At the r2SCAN level, HfAuGe₂ in P4/nmm shows an Au–Au nearest-neighbor distance of 2.76 Å, a Ge–Ge nearest-neighbor distance of 2.76 Å, a NN Au–Ge separation of 2.77 Å and a NN Hf–Ge separation of 2.82 Å.
According to r2SCAN, Mg₃In₄Sn in C2/m has a NN Mg–Sn separation of 2.92 Å, a NN Mg–In separation of 3.00 Å and an In–In nearest-neighbor distance of 3.02 Å.